formula & symmetry & system & functional & remark & result \\
\hline
S2Se2VW & No. 187 & - & r2SCAN+D3(BJ)+SOC & - & largest spin moment on one atom 1.065 μB; largest orbital moment on one atom, in size 0.006 μB \\
Fe2Zn2OSe3 & C222 & - & HSE06 hybrid DFT & - & largest spin moment on one atom 3.528 μB \\
rhombohedral FrOsF$_{6}$ & R$\bar{3}$m, No. 166 & (10$\bar{1}$0)-plane biaxial strain: +2% & r2SCAN meta-GGA & - & largest spin moment on one atom 1.677 μB; energy relative to the unstrained cell 1.364 meV/atom; mean in-plane stress, positive in tension 0.549 GPa \\
orthorhombic CsCoS$_{2}$ & Immm, No. 71 & - & HSE06 hybrid DFT & - & largest spin moment on one atom 2.749 μB \\
tetragonal CsLiMnTe$_{2}$ & I$\bar{4}$m2, No. 119 & - & r2SCAN+rVV10 & not the ground state & largest spin moment on one atom 4.539 μB \\
cubic Rb$_{2}$VMnF$_{6}$ & Fm$\bar{3}$m, No. 225 & - & HLE16 & - & largest spin moment on one atom 4.734 μB \\
VWS3Se & P3m1 & on the lattice of TaWS3Se & HSE06+D3(BJ) & - & largest spin moment on one atom 1.098 μB \\
monoclinic Mg$_{3}$VO$_{4}$ & P2/c, No. 13 & (100)-plane biaxial strain: -3.6% & DFT (PBEsol) & - & largest spin moment on one atom 1.840 μB; mean in-plane stress, positive in tension -14.22 GPa \\